| compound | symmetry | system | method | remark | result |
|---|---|---|---|---|---|
| Li2MgCdSb2 | #115 | - | rMGGAC | doubtful | mean electron effective mass 0.30 m_e |
| ZrTa2Al4 | I4/mmm | - | HSE06 | - | density of states within about 0.2 eV of the Fermi level 0.211 states/eV per atom |
| La5Sn4 | #12 | - | PBEsol | - | formation energy -0.78 eV/atom |
| quadruple perovskite Cs4CdBi2Cl12 | - | - | r2SCAN | - | hole mass (harmonic mean over directions) 1.281 m_e |
| ZrGeO4 | #119 | - | OFR2 | - | computed smallest direct gap 3.478 eV |
| C5RuSe5 | C2/c | - | r2SCAN+rVV10+SOC | - | computed band gap 1.25 eV |
| LuZrSi2 | #38 | - | LDA | doubtful: it includes the strain energy of another functional's geometry | formation energy -0.92 eV/atom |
| VPt4 | #12 | - | PBEsol | - | mean distance from the Pt site to its 12 nearest neighbours 2.742 Å |
| Nb3W4Mo | #139 | I4/mmm order with 50% unlike pairs | LDA | - | computed band gap 0.00 eV |
| TaW3S7Te | #156 | - | HSE06+D3(BJ) | - | computed band gap 0.00 eV |
| AlCu11 | #12 | - | r2SCAN | - | computed band gap 0.00 eV |
| MgAgScSe3 | #8 | - | rSCAN | doubtful | hole mass (harmonic mean over directions) 1.355 m_e |